Calculated properties

scheelite-type HfGeO4; r2SCAN, quasi-harmonic to first order; thermal expansion coefficient along the c axis at 300 K calculated with r2SCAN: 7.2 10⁻⁶/K